Calculated properties

Mg3Te2I2 (Pmn21) was studied in r²SCAN+rVV10, where its shear modulus μ equals 9 GPa and its Young's modulus E equals 22 GPa.
Within r²SCAN, sanmartinite (zinc tungsten oxide) is found to have a shear modulus μ of 55 GPa and a Young's modulus E of 149 GPa.
ordered In0.8Ga0.2N (P42/mnm) was studied in r²SCAN+rVV10, where its shear modulus μ equals 52 GPa and its Young's modulus E equals 140 GPa.
CuLiS (F-43m) was studied in r²SCAN+D4, where its shear modulus μ equals 46 GPa and its Young's modulus E equals 115 GPa.